Formula	Case	Method	Remark	¹⁷O NMR quadrupolar coupling parameter C_Q [MHz]
low-density a-InGaZnO4 (ρ = 5.24 g/cm³)	O atom (bonded to 1 In and 3 Zn; 3.75 Å from the defect) at an O vacancy (charge 0; the missing O was bonded to 1 In, 1 Ga and 1 Zn; nearest metals Ga at 1.5 Å, In at 1.9 Å, Zn at 3.0 Å, Zn at 3.4 Å and Zn at 3.7 Å)	LAK on r2SCAN geometries	such values missed their lab check; a learned potential made the glass	2.08